First-principles data

[LDA] Mn4SSeTe2 in R3m: density of states within about 0.2 eV of the Fermi energy = 0.771 states/eV per atom, degree of spin polarisation around EF = -41.89 %, largest on-site spin moment = 4.223 μB